ZnCN₂ (space group R3̄m, rhombohedral) | r2SCAN+rVV10 | bulk modulus K 129 GPa
Zn2GeTe4 (space group I-42m), +1.5% uniaxial strain along [100], other dimensions held | DFT-r2SCAN | lowest optical-branch frequency at the BZ center (negative for an imaginary mode) 55.78 cm⁻¹
Cs₂GeCl₂I₂ (space group I4/mmm, tetragonal), fixed Cs₂SnCl₂I₂ cell | DFT-r2SCAN | average nearest-neighbour interatomic distance 3.118 angstrom | average distance from the Ge site to its 4 nearest neighbors 2.805 angstrom
ordered Zn₀.₅Hg₀.₅Se (space group Cm, monoclinic) | PET-MAD-S 1.6 (machine-learned potential) | elastic-constant Debye temperature T_D 196.8 K
wurtzite GaP | DFT-r2SCAN | directionally averaged lattice thermal conductivity κ_L at 300 K 115.4 W/(m K) | κ_L (⊥ c, 300 K) 117.5 W/(m K) | phonon thermal conductivity along the c-axis at 300 K 111.2 W/(m K) | orientation-averaged phonon thermal conductivity at 300 K for isotopically pure material 127.5 W/(m K); vs lab value: GaP (F-43m): thermal conductivity = 0.77 W/(cm K) (300 K, n-type), thermal conductivity = 75.2 W/(m K) (300 K); GaP (zincblende, F-43m): thermal conductivity = 110 W/(m K) (298 K)
InTaO₄ (space group Cmmm, orthorhombic), +3% isotropic strain within the (001) plane | DD-RSH-CAM | calculated E_g 4.86 eV
delta-Al₃Ni₂, -2% [112̄0] uniaxial strain | HISS (remark: without LO-TO splitting) | ω_max(Γ) 390 cm⁻¹
Ru2Al3 (space group I4/mmm) | r2SCAN+rVV10 | calculated E_g 0.00 eV